Computed values

Compound, Method, Remark, Result
Cl_O in a-InGaZnO4 (cooling rate 270 K/ps), HSE06 (relaxed in HSE06), a learned potential made the glass; not checked against measurements; a lower hop is often missed; one hop doesn't show how mobile it is; the sites that gave a value needn't be typical, "spread (standard deviation) across sites of the lowest one-hop diffusion barrier of Cl, charge +1 0.75 eV"
interstitial F in amorphous In-Ga-Zn oxide (In:Ga:Zn = 4:2:3), r2SCAN meta-GGA, a learned potential made the glass; not checked against measurements; a lower hop is often missed; one hop doesn't show how mobile it is, "spread (standard deviation) across sites of the lowest one-hop diffusion barrier of F, charge -1 0.57 eV"